Simulation summary

We ran DD-PBE0 on HSE06 geometries on Tc on Si's site in β-Si3N4 in P63/m (charge +1, spin 1, about Cs symmetry, nucleus: N with 2 Si at 1.73 to 1.75 Å and 1 Tc at 1.88 Å, 1.88 Å from the atom with the most spin, mean of 2 alike) and found that its ¹⁴N Fermi contact hyperfine constant is -0.38 MHz, its nitrogen-14 anisotropic hyperfine parameter (A∥ − a)/2 is 3.12 MHz, its quadrupolar coupling constant C$_{Q}$ for nitrogen-14 is -1.80 MHz and its N↑ − N↓ in the atom's Voronoi cell is 0.136 electrons.
When C$_{\mathrm{O}}$-N$_{\mathrm{O}}$ in monoclinic ZrO$_{2}$ (charge +2, spin 1/2, on the O site with 3 Zr at a mean 2.09 Å and the O site with 3 Zr at a mean 2.09 Å, about C1 symmetry, nucleus: Zr with 5 O at 2.06 to 2.18 Å, 1 N at 2.28 Å and 1 C at 2.29 Å, 2.29 Å from the atom with the most spin) is calculated with DD-PBE0 on HSE06 geometries (remark: hardly checked against measurements for such a metal; much of the isotropic part may be the PAW potential's error; the isotropic part is numerically unsure by about 3 MHz; the orbital term is left out, and may be large; the isotropic part lacks core polarization), the isotropic hyperfine parameter a for zirconium-91 is 30.4 MHz.
When a single Sb adatom on bare TaC(100) (unreacted with the surface) is calculated with r²SCAN+rVV10 (remark: this method missed its lab check), the energy gain on adsorption of an isolated atom, E(slab) + E(free atom) − E(adatom/slab) is 3.37 eV.
We ran r2SCAN meta-GGA on an O atom (bonded to 1 In and 3 Zn; 2.66 Å from the defect) at interstitial H (charge +1; as a hydroxyl; nearest metals Ga at 2.5 Å, In at 2.7 Å, Zn at 2.7 Å, Zn at 2.7 Å and Zn at 2.9 Å) in amorphous multicomponent oxide with In, Ga and Zn cations in a mole ratio of 1:1:2 (remark: not checked against measurements; a learned potential made the glass; without the cell's charged background, about 0.2 eV higher per unit of positive charge; with the core hole its sign may differ) and found that its initial-state ΔBE(O 1s) vs. the O mean in the defect-free film is 0.45 eV and its O 1s binding energy shift in the initial-state approximation, relative to the same atom without the defect is 0.56 eV.
When an O atom (neighbours Zn at 1.94 Å (which has 4 O), Zn at 1.95 Å (4 O), Zn at 2.00 Å (4 O), Zn at 2.16 Å (5 O)) in amorphous Ga-Zn-O with Ga:Zn = 1:5 (defect-free, melt-quenched sample 7, broadened by 1 eV, energy scale aligned to the experimental peak of ZnO) is calculated with r²SCAN with half a core hole (remark: not checked against measurements; a learned potential made the glass), the absolute height of the 1st of 2 peaks in the oxygen K-edge absorption spectrum is 1.15 Mb and the O K-edge XAS peak cross-section (peak 2 of 2) is 0.61 Mb.
When Cd$_{\mathrm{Ga}}$-Cd$_{\mathrm{Ga}}$ in GaN (charge -1, spin 1/2, about Cs symmetry, nucleus: Ga with 4 N at 1.89 to 1.95 Å, 1.89 Å from the atom with the most spin, mean of 2 alike) is calculated with HSE06 hybrid DFT, the nuclear quadrupole coupling constant (NQCC) of gallium-69 is 8.14 MHz, the EFG asymmetry parameter η is 0.89, the N↑ − N↓ in the atom's Voronoi cell is -0.005 electrons, the spin-up minus spin-down s occupation in the atom's PAW sphere is -0.005 electrons, the p contribution to the site's PAW-sphere spin magnetisation is -0.010 electrons and the d-orbital spin population in the atom's PAW sphere is 0.008 electrons.
We ran LAK with a full core hole on r²SCAN geometries on a random O atom in amorphous multicomponent oxide with In, Ga and Zn cations in a mole ratio of 4:1:1 (no defects introduced) (remark: such values missed their lab check; a learned potential made the glass) and found that its centroid of the O K-edge X-ray absorption spectrum between 528 and 548 eV, broadened by 1 eV, aligned to the experimental peak of ZnO and averaged over 56 sites is 538.30 eV, its centre of gravity of the oxygen K-edge X-ray absorption from 528 to 548 eV, with 1 eV broadening and the energy scale set by the measured ZnO peak, smallest of 56 site values is 537.65 eV, its centroid energy E$_{c}$ of the O K-edge X-ray absorption spectrum (integration window 528–548 eV, 1 eV broadening, measured ZnO peak as energy calibrant, largest value for 56 sites) is 538.94 eV, its 1-standard-deviation spread in the center of gravity of the O K-edge absorption spectrum over 56 sites is 0.29 eV and its spectral centroid E$_{c}$ of the O K-edge absorption over 528–548 eV at 1 eV broadening, calibrated using the measured ZnO peak and averaged over the 9 sites with 2 In + 1 Ga coordination is 538.34 eV.
We ran r²SCAN on HSE06 geometries on Al on B's site next to Be on B's site in h-BN in P63/mmc (at the measured lattice, charge 0, spin 1/2, about C1 symmetry, nucleus: N with 1 B at 1.41 Å, 1 Be at 1.59 Å and 1 Al at 1.79 Å, with the most spin) (remark: in a test radical the isotropic part was over 25% off the all-electron value) and found that its ¹⁴N Fermi contact hyperfine constant is 38.1 MHz and its nitrogen-14 anisotropic hyperfine parameter (A∥ − a)/2 is 33.1 MHz.
When the reactant complex of the gas-phase protolysis Ir(acac)(cod) + (CH3)2NNH2 → Ir(CH3N(CH3)NH)(cod) + Hacac (singlet; Hacac: acetylacetone (enol), acac: acetylacetonate, cod: 1,5-cyclooctadiene) is calculated with r²SCAN-D4//ωB97X-D3(BJ) (remark: not checked against measurements), the relative enthalpy at 298 K (vs. separated reactants) is -21.2 kJ/mol.
When the reaction HCHO* → HCO* + H* on Mo(110) precovered with 2.7 CH2CHCH2 per nm² (1.12 nm² cell) is calculated with harmonic transition-state theory on optB88-vdW//rev-vdW-DF2 (remark: the same calculation in rev-vdW-DF2 missed its lab check on clean surfaces' barriers; any barrier to entering the layer is left out), the log10 of the unblocked reaction probability per gas-surface encounter at 300 °C (no blocking by the layer) is 0.0.
We ran r²SCAN-D4//ωB97X-D3(BJ) on the gas-phase dissociative electron attachment e⁻ + RhCp(vtms)(CO) → Rh(vtms)(CO) + Cp⁻ (vtms: vinyltrimethylsilane) (remark: not checked against measurements) and found that its minimum energy thermochemically required for the reaction at 0 K is 1.78 eV.
When Fe on Y's site in cubic Y2O3 in Ia-3 (on the Y site with 6 O neighbours at a mean 2.28 Å, net spin 3 μB at charge +2 and 4 μB at charge +1) is calculated with r2SCAN meta-GGA (remark: a lower electronic state was found; from an extrapolated curve; such values missed their lab check), the Franck–Condon energy E$_{FC}$ in final charge state +2, from the ground-state geometry of initial charge state +1 is 1.04 eV and the Huang-Rhys parameter for charge state +2, from the relaxed geometry of charge state +1 is 24.
When an O atom (bonded to 2 In and 1 Zn; 2.95 Å from the defect) at an O vacancy (charge +2; the missing O was bonded to 2 In, 1 Ga and 1 Zn; nearest metals Zn at 2.0 Å, Ga at 2.5 Å, In at 2.6 Å, In at 2.7 Å and Ga at 2.8 Å) in amorphous multicomponent oxide with In, Ga and Zn cations in a mole ratio of 2:1:2 is calculated with LAK on r²SCAN geometries (remark: such values missed their lab check; a learned potential made the glass), the ¹⁷O quadrupolar coupling constant C_Q is 5.07 MHz.
We ran r²SCAN+rVV10 on the AbbA CbbC-stacked GaSe-type In$_{2}$SeTe bilayer, upper layer Se-In-In-Te and lower layer Te-In-In-Se from the bottom (stacking listed bottom to top, anions in uppercase) (remark: not checked against measurements) and found that its E − E(AbbA BaaB) is -3.97 meV per unit cell, its d$_{int}$ (distance between the layers' facing atomic planes) is 2.978 Å, its interlayer shear mode of rigid layers is 14.5 cm⁻¹ and its wavenumber of the rigid-layer breathing mode is 20.9 cm⁻¹.
When the Mn–Mn solute pair (both atoms on Al lattice sites) in RuAl in Pm$\bar{3}$m (CsCl type, 108-site supercell, r = 4.23 Å (lattice-site distance 4.22 Å), 2 common host neighbours, antiferromagnetic configuration) is calculated with PBEsol on rescaled r²SCAN geometries (remark: not checked against measurements; the lone Mn would take another site where the host is poor in Ru), the binding energy (positive for attraction) is 0.006 eV.
When the reaction ZrCpCl* → Zr(Cp)* + Cl* on Si-terminated ZrSi2(021) (axes c < a < b) is calculated with RPBE//rev-vdW-DF2 (remark: this method puts whole depositions too far uphill), the reaction energy relative to isolated adsorbed species, without coadsorbate interactions is -0.24 eV.
We ran LAK on r²SCAN geometries on a Zn atom (bonded to 4 O at 1.91 to 2.07 Å) in amorphous multicomponent oxide with In, Ga and Zn cations in a mole ratio of 1:2:1 (defect-free, melt-quenched sample 8) (remark: such values missed their lab check; a learned potential made the glass) and found that its ⁶⁷Zn quadrupole coupling constant (C_Q) is 25.2 MHz.
We ran HSE06-D3(BJ)//r²SCAN+rVV10 on the reaction Sn(CF3COO)3* + F* + CF3COOH(g) → Sn(CF3COO)4* + HF(g) at a top Sn atom (originally bonded to 5 O and 1 F) on fluorinated rutile SnO$_{2}$(110) slab with 9.3 surface F per nm² (simulation cell with a 1.29 nm² cross-section parallel to the surface) (remark: not checked against measurements; a state may be metastable; sensitive to the slab's thickness) and found that its ΔE of ligand uptake is 1.30 eV.
We ran HSE06 hybrid DFT on the point defect Mn$_{\mathrm{i}}$ in tellurantimony (Sb$_{2}$Te$_{3}$) (remark: this charge state isn't settled) and found that its d$_{min}$(Mn–Te), q = +2 is 2.88 Å.
We ran r2SCAN meta-GGA on Zn2SnO4 (P4122) with Zr on 12.5% of the Zn sites (3.1×10²¹ cm⁻³) (periodic array of neutral dopants, site beside 4 O, at the undoped r2SCAN lattice, site symmetry 1, no spin-orbit coupling) (remark: not checked against measurements; the host is distorted throughout the cell; another form is close in energy, and other methods may prefer it) and found that its conduction band velocity normalized to the undoped band's at the level one electron per dopant would reach (corrected for the dopant array's band folding) is 0.96, its spectral weight retained by the unfolded CB at the energy that one electron per dopant would fill it to is 53 %, its zirconium admixture in the conduction band at the level reached if each dopant gave one electron is 14 % and its host CB weight on the substitution site before doping (at E$_{F}$ for one electron per dopant) is 3.3 %.
We ran HSE06 ΔSCF on an O atom (bonded to 3 Al at 1.75 to 1.88 Å; 4.2 Å from the defect's centre; 5.3 Å into the amorphous Al2O3 from the other interface) at interstitial H (charge +1; 5.1 Å into the amorphous Al2O3 from the interface) in a stack of amorphous Al2O3 on amorphous SiO2 (remark: atoms' shifts narrowly missed their lab check; one small model of the interface; includes a wider rearrangement of the stack) and found that its O 1s BE shift vs. the same atom without the defect is 0.41 eV.
When the surface step SiF$_{2}$CH$_{3}$* → CH$_{3}$* + SiF$_{2}$* on molybdenum/silicon-terminated tetragonal MoSi$_{2}$(110) is calculated with r²SCAN+rVV10//rev-vdW-DF2 (remark: the same calculation in rev-vdW-DF2 missed its lab check), the reaction barrier measured from the adsorbed reactant is 0.97 eV.
We ran r2SCAN meta-GGA on interstitial H near the interface of orthorhombic HfO2(100) on amorphous SiO2 (3.5 Å into the orthorhombic HfO2 from interface 1, bonded to 1 O at charge +1, bonded to 3 Hf at charge -1, Fermi level at the VBM of orthorhombic HfO2, against H2 molecules) (remark: one site in one model; the H stays a proton, with its electrons on the stack's own atoms; not checked against measurements) and found that its defect formation energy in charge state 0 is 2.75 eV.
We ran r2SCAN meta-GGA on interstitial H near the Si(001)/Al$_{2}$O$_{3}$ interface (3.7 Å into the Si from interface 1, the upper (001) face of Si against Al2O3, bonded to 2 Si at charge +1, bonded to 1 Si at charge -1, Fermi level at the VBM of Si, against H2 molecules) (remark: one site in one model; its depth differs with its charge; not checked against measurements) and found that its defect formation energy in charge state +1 is 0.91 eV.